Simulation summary

Compound	Space group	Method	Result
Cs3PrAc2O6	#12	r²SCAN	electron effective mass 0.54 electron masses
AgZnIn2	#38	r²SCAN	permittivity at 633 nm (ε1) -34; permittivity at 633 nm (ε2) 22
Sc2PdPt2Zn	#72	r²SCAN	permittivity at 633 nm (ε1) -2.4; permittivity at 633 nm (ε2) 26
YMgAu2	#225	r²SCAN	formation energy -0.81 eV per atom
La2OS2	#72	r²SCAN	quadrupole coupling size (O) 0.125 MHz; highest NQR line (O) 0.037 MHz; field gradient Vzz (S) 1.82 ×10²¹ V/m²; field gradient's asymmetry (S) 0.93; quadrupole coupling size (S) 3.06 MHz; highest NQR line (S) 1.73 MHz
Ni5Zn2B2	Cmce	r²SCAN	reflectance (450 nm) 52 %; reflectance (550 nm) 54 %; reflectance (633 nm) 56 %; reflectance (650 nm) 57 %
Ba2SrSnS4	Imma	r2SCAN+rVV10	distance to the next valence band 0.02 eV
LaGdS3	#62	r²SCAN	electron density of states mass 0.48 m_e; effective density of conduction states at 300 K 8.3e+18 per cm³; distance to the next conduction band of its spin 0.45 eV; hole mass 1.3 m_e; hole density of states mass 2.6 m_e; effective density of valence states at 300 K 1.1e+20 per cm³